Simulation summary

According to DFT (r2SCAN), Si on B's site next to a vacancy of N in h-BN (P63/mmc) (at the measured lattice, charge -2) has a ⟨q_Bader⟩ over 2 N atoms at 2.8 Å from the defect centre of -2.24 e, a q_Bader(N) for one atom 2.9 Å from the defect center of -2.21 e, a ⟨q_Bader⟩ over 2 B atoms at 3.1 Å from the defect centre of 2.20 e, a ⟨q_Bader⟩ over 2 N atoms at 3.1 Å from the defect centre of -2.22 e and a q_Bader(N) for one atom 3.2 Å from the defect center of -2.21 e.
At the r2SCAN+rVV10 level, wurtzite BeO with Zn on 50% of the cation sites (stress-free, one quasi-random Be24Zn24O48 cell, lowest unconstrained path found for polarization reversal in 48 formula units) shows a V‡ per cation site of 18.46 Å³, a c/a at the transition state of 1.634 and a computed band gap (at the transition state) of 2.7 eV.